DFT results

PBEsol ΔSCF on r2SCAN+rVV10 geometries predicts that a surface Si atom (bonded to H, 4 Ni and Si; 0.2 Å above the adsorbate-free surface's top heavy atom) beside reacted BuSH (split into C4H9S (on Si) and H (on Si)) on clean (010) face of orthorhombic NiSi (Pnma, shortest axis b) (adsorbed at an areal density of 0.89/nm²) (remark: its lab check passed, but had no case like this; the thin slab distorts; the surface is metastable, as it has a lower form; other products may be lower) has a core-level Si 2p3/2 binding energy (from the Fermi level, calibrated to one measured line) of 99.34 eV and a core-level Si 2p3/2 binding-energy shift (relative to the substrate's own line) of -0.43 eV.
r2SCAN ΔSCF on r2SCAN+rVV10 geometries gives a surface Si atom (bonded to 4 O, and to O of the adsorbate; 3.1 Å below the adsorbate-free surface's top heavy atom) beside intact adsorbed BuPO3H2 on amorphous SiO2 with 4.1 F per nm² (coverage 0.69 per nm²) (remark: its lab check passed, but had no case like this; one small patch, and a learned potential made the glass; the surface is metastable, as it has a lower form) a core-level Si 2p3/2 binding energy (from the vacuum level of the adsorbate-free surface, calibrated to one measured line) of 109.56 eV, a core-level Si 2p3/2 binding-energy shift (relative to the substrate's own line) of 0.05 eV, an initial-state part of the Si 2p3/2 shift (relative to the substrate's own line) of 0.27 eV and a final-state (screening) part of the Si 2p3/2 shift (relative to the substrate's own line) of -0.22 eV.
PBEsol ΔSCF on r2SCAN+rVV10 geometries gives a Si atom (in a molecule with no bond to the surface; bonded to 2 H and 2 N) of intact adsorbed SiH2(NEt2)2 on β-Si3N4(0001) with 6.0 NH2 and 6.0 NH per nm² (coverage 0.67 per nm²) (remark: its lab check passed, but had no case like this) a core-level Si 2p3/2 binding energy (from the vacuum level of the adsorbate-free surface, calibrated to one measured line) of 105.34 eV and a core-level Si 2p3/2 binding-energy shift (relative to the substrate's own line) of 0.79 eV.
HSE06 ΔSCF on r2SCAN+rVV10 geometries gives a surface Si atom (bonded to O and 2 Si, and to Cl of the adsorbate; 1.5 Å below the adsorbate-free surface's top heavy atom) beside reacted PCl3 (split into Cl2P (on Si) and Cl (on Si)) on (OH + H)/Si(100)-(2×1) (one pair per dimer, all OH on one side of the row) (adsorbed at an areal density of 0.85/nm²) (remark: its lab check passed, but had no case like this; the surface is metastable, as it has a lower form; other products may be lower) a core-level Si 2p3/2 binding energy (from the vacuum level of the adsorbate-free surface, calibrated to one measured line) of 105.54 eV and a core-level Si 2p3/2 binding-energy shift (relative to the substrate's own line) of 1.85 eV.